Simulation summary

Q: What does r2SCAN+D3(BJ)-ATM give for neutral hydrogen at an interstitial site (H$_{i}$) in CuIrGeS$_4$ in No. 74 (28-atom cell, from the pure elements)?
A: The formation enthalpy is 1.43 eV.

Q: What does rev-vdW-DF2 give for SrMg$_2$PtGa in No. 107?
A: The density of states within about 0.2 eV of the Fermi energy is 0.540 states/eV per atom.

Task: estimate the HSE06 hybrid DFT result for the Nb$_6$Mn$_5$Ru (001) surface in No. 71 (6.5 Å film) (remark: doubtful: it includes the strain energy of another functional's geometry).
Answer: surface energy 1.74 J m⁻²

Q: What does HSE06 hybrid DFT give for the Au$_5$CuBi$_4$ (110) surface in No. 79 (12.1 Å film)?
A: The work function φ is 4.37 eV.

Task: estimate the r2SCAN meta-GGA result for CoCuAl$_3$ in No. 160 (remark: doubtful).
Answer: lowest ω$_{opt}$(Γ) (< 0 if imaginary) 95.92 cm-1

Task: estimate the r2SCAN meta-GGA result for TmNiSb in F-43m.
Answer: magnetization M 0.62 Bohr magnetons per atom

Task: estimate the r2SCAN meta-GGA result for an isolated sheet of ScIBr in No. 11 (1 layer).
Answer: work function φ 3.28 eV

Q: What does DFT (PBEsol) give for a neutral missing selenium atom (VSe) in Sc$_4$Sb$_3$Se in No. 25 (32-atom cell, from the pure elements)?
A: The formation enthalpy is 4.68 eV.

Task: estimate the MACE-MPA-0 (machine-learned potential) result for ScZr$_8$ in No. 139 (remark: without LO-TO splitting).
Answer: highest-frequency Γ mode without LO–TO splitting 135 cm-1

Q: What does LDA+U give for SrCuF$_4$ in No. 140?
A: The maximum local spin moment is 0.790 μ_B.

Task: estimate the r2SCAN meta-GGA result for the Ag$_7$In$_3$ (100) surface in No. 12 (21.9 Å film).
Answer: average nearest-neighbor distance ⟨d$_{NN}$⟩ 2.901 Å, vertical distance between the film's topmost and bottommost nuclei 20.78 Å and separation of the closest pair of atoms 2.821 Å

Task: estimate the HSE06 hybrid DFT result for an indium-for-tin substitution (InSn) in Zr$_5$Sn$_3$C in No. 193 (1 in 12).
Answer: density of states within about 0.4 eV of the Fermi energy 0.456 states/eV per atom

Q: What does BEEF-vdW give for a germanium-for-aluminum substitution (GeAl) (next to 8 Al and 4 Ti) in Ti$_2$AgAl$_5$ in No. 123 (1 in 20)?
A: The density of states within about 0.4 eV of the Fermi energy is 0.462 states/eV per atom.

Q: What does r2SCAN meta-GGA give for TaMoSi in No. 62?
A: The cell parameter a is 6.799 Å, the unit-cell parameter b is 3.367 Å, the cell length c is 8.057 Å, the density is 10.98 g/cc, the average nearest-neighbor distance ⟨d$_{NN}$⟩ is 2.516 Å and the separation of the closest pair of atoms is 2.462 Å.

Task: estimate the HSE06 hybrid DFT result for CuZn$_2$Al in No. 59.
Answer: theoretical E$_{gap}$ 0.00 eV

Task: estimate the r2SCAN meta-GGA result for HfZr$_3$S$_6$ in No. 12.
Answer: density of states within about 0.4 eV of the Fermi energy 0.396 states/eV per atom

Q: What does r2SCAN meta-GGA give for HfZrTi$_6$Ge$_4$ in No. 38?
A: The density of states within about 0.4 eV of the Fermi energy is 0.928 states/eV per atom and the mixing enthalpy with respect to I4mm ZrTi$_3$Ge$_2$ and I4mm HfTi$_3$Ge$_2$ is 0.226 meV/atom.

Task: estimate the r2SCAN+rVV10 result for the (10-10) surface of V2FePt6 in P-62m (6.4 Å film) (remark: not the ground state).
Answer: density of states within about 0.2 eV of the Fermi energy 0.860 states/eV per atom, spin polarization near the Fermi level 15.98 % and maximum local spin moment 3.473 μ_B

Q: What does DFT-LDA give for the CrSi$_2$ (010) surface in No. 70 (9.5 Å film) (remark: doubtful: it includes the strain energy of another functional's geometry)?
A: The surface energy is 2.45 J m⁻².

Task: estimate the r2SCAN meta-GGA result for the (100) surface of ThCrS3 in Pnma (7.1 Å film) (remark: not the ground state).
Answer: maximum local spin moment 3.433 μ_B

Q: What does r2SCAN meta-GGA give for a neutral Al-on-Ag antisite in VAgAl2 in P4/mmm (32-atom cell)?
A: The average nearest-neighbor outward relaxation at the defect site is -0.019 Å and the maximum host-atom displacement is 0.068 Å.

In the lab, bulk CuI (γ, F-43m) shows a band gap of 3.1 eV (direct).
Q: What does r2SCAN+D3(BJ) give for an isolated sheet of beta-CuI in No. 164 (3 layers)?
A: The theoretical E$_{gap}$ is 2.30 eV.

Q: What does MS0 give for the (100) surface of RuRh8 in I4/mmm (16.0 Å film)?
A: The density of states within about 0.2 eV of the Fermi energy is 1.171 states/eV per atom.

Task: estimate the vdW-DF2 result for the TiCoAl (10$\bar{1}$0) surface in No. 194 (7.2 Å film).
Answer: density of states within about 0.2 eV of the Fermi energy 0.664 states/eV per atom